First-principles data

compound; space group; case; theory; result
Ca₂FeIr₂; Immm, orthorhombic; iridium-193 Mössbauer spectra; r2SCAN; "iridium quadrupole splitting Δ -3.53 mm/s; Vzz(Ir) -20.3 ×10²¹ V/m²; η of the EFG at Ir 0.90"
AcAuSbH; P3m1, trigonal; gold-197 Mössbauer spectra; r2SCAN; "gold quadrupole splitting Δ -1.21 mm/s; Vzz(Au) -11.4 ×10²¹ V/m²; η of the EFG at Au 0.00"
Sc2IrPt; P4/mmm; 193Ir Mössbauer spectrum; r2SCAN; "iridium quadrupole splitting Δ 1.13 mm/s; Vzz(Ir) 7.33 ×10²¹ V/m²; η of the EFG at Ir 0.00"
Y₆IrSe₅; C2/m, monoclinic; iridium-193 Mössbauer spectra; r2SCAN; "iridium quadrupole splitting Δ 2.72 mm/s; Vzz(Ir) 16.9 ×10²¹ V/m²; η of the EFG at Ir 0.52"
Co2AuSn4; R-3m; 197Au Mössbauer spectrum; r2SCAN; "gold quadrupole splitting Δ -3.32 mm/s; Vzz(Au) -31.3 ×10²¹ V/m²; η of the EFG at Au 0.00"
PdAlIrO₆; P3̄1c, trigonal; iridium-193 Mössbauer spectra; r2SCAN; "iridium quadrupole splitting Δ 2.03 mm/s; Vzz(Ir) 13.2 ×10²¹ V/m²; η of the EFG at Ir 0.00"
Ti₄RhIr; P4/mmm, tetragonal; iridium-193 Mössbauer spectra; r2SCAN; "iridium quadrupole splitting Δ -1.66 mm/s; Vzz(Ir) -10.8 ×10²¹ V/m²; η of the EFG at Ir 0.00"
Ca₂IrCuGa; Imm2, orthorhombic; iridium-193 Mössbauer spectra; r2SCAN; "iridium quadrupole splitting Δ -3.85 mm/s; Vzz(Ir) -22.9 ×10²¹ V/m²; η of the EFG at Ir 0.75"
Tl₂Au₂UTe₄; C2/m, monoclinic; gold-197 Mössbauer spectra; r²SCAN+rVV10; "gold quadrupole splitting Δ 0.65 mm/s; Vzz(Au) 6.06 ×10²¹ V/m²; η of the EFG at Au 0.16"
Ti2IrZn; P4/mmm; 193Ir Mössbauer spectrum; r2SCAN; "iridium quadrupole splitting Δ 2.46 mm/s; Vzz(Ir) 16.0 ×10²¹ V/m²; η of the EFG at Ir 0.00"
Mo₃Mn₈Ir; P3m1, trigonal; iridium-193 Mössbauer spectra; r2SCAN; "iridium quadrupole splitting Δ -0.57 mm/s; Vzz(Ir) -3.24 ×10²¹ V/m²; η of the EFG at Ir 0.97"
Pt₂Cu₃Au; P4/mmm, tetragonal; gold-197 Mössbauer spectra; r2SCAN; "gold quadrupole splitting Δ 0.83 mm/s; Vzz(Au) 7.84 ×10²¹ V/m²; η of the EFG at Au 0.00"
Au₄Zn₅; I4/mmm, tetragonal; gold-197 Mössbauer spectra; r2SCAN; "gold quadrupole splitting Δ -0.15 mm/s; Vzz(Au) -1.24 ×10²¹ V/m²; η of the EFG at Au 0.93"
Ca₂CuAu₆; P3̄m1, trigonal; gold-197 Mössbauer spectra; r2SCAN; "gold quadrupole splitting Δ -1.98 mm/s; Vzz(Au) -18.2 ×10²¹ V/m²; η of the EFG at Au 0.39"
Cs₂PdAuBr₆; I4/mmm, tetragonal; gold-197 Mössbauer spectra; r²SCAN+rVV10; "gold quadrupole splitting Δ 0.36 mm/s; Vzz(Au) 3.35 ×10²¹ V/m²; η of the EFG at Au 0.00"
Sr₂Ir₂AlSi; P4mm, tetragonal; iridium-193 Mössbauer spectra; r2SCAN; "iridium quadrupole splitting Δ 2.06 mm/s; Vzz(Ir) 13.3 ×10²¹ V/m²; η of the EFG at Ir 0.24"
MnAu; P4/mmm, tetragonal; gold-197 Mössbauer spectra; r2SCAN; "gold quadrupole splitting Δ -0.60 mm/s; Vzz(Au) -5.70 ×10²¹ V/m²; η of the EFG at Au 0.00"
La₁₂SnSi₅; Immm, orthorhombic; tin-119 Mössbauer spectra; r2SCAN; "tin quadrupole splitting Δ -0.87 mm/s; Vzz(Sn) 10.4 ×10²¹ V/m²; η of the EFG at Sn 0.24"
EuIrIn₄; Cmcm, orthorhombic; iridium-193 Mössbauer spectra; r2SCAN; "iridium quadrupole splitting Δ -1.29 mm/s; Vzz(Ir) -7.33 ×10²¹ V/m²; η of the EFG at Ir 0.94"
Ag₂HgIrF₈; P2/m, monoclinic; iridium-193 Mössbauer spectra; r2SCAN; "iridium quadrupole splitting Δ -6.40 mm/s; Vzz(Ir) -41.0 ×10²¹ V/m²; η of the EFG at Ir 0.28"
Y₂AuC; P6₃/mmc, hexagonal; gold-197 Mössbauer spectra; r2SCAN; "gold quadrupole splitting Δ 1.68 mm/s; Vzz(Au) 15.9 ×10²¹ V/m²; η of the EFG at Au 0.00"
Sc₅AuIn₄; P4/mmm, tetragonal; gold-197 Mössbauer spectra; r2SCAN; "gold quadrupole splitting Δ 0.83 mm/s; Vzz(Au) 7.78 ×10²¹ V/m²; η of the EFG at Au 0.00"
ZnIr2Se4; Fd-3m; 193Ir Mössbauer spectrum; r2SCAN; "iridium quadrupole splitting Δ -1.94 mm/s; Vzz(Ir) -12.6 ×10²¹ V/m²; η of the EFG at Ir 0.00"
BaRhIrZn; R3m, rhombohedral; iridium-193 Mössbauer spectra; r2SCAN; "iridium quadrupole splitting Δ 2.28 mm/s; Vzz(Ir) 14.8 ×10²¹ V/m²; η of the EFG at Ir 0.00"